When As₃Ga₂In₃Sb₂ (Imm2, #44) (+3% [010] uniaxial strain, lateral dimensions fixed) is calculated with DFT-r2SCAN, the elastic strain energy is 7.650 meV/atom and the σ (uniaxial, tension positive) is 2.827 GPa.
When the Na-Li-La-Bi compound NaLi₂LaBi₂ (P3̄m1, #164) is calculated with DFT-r2SCAN, the lowest ω_opt(Γ) (< 0 if imaginary) is 66.05 cm^-1.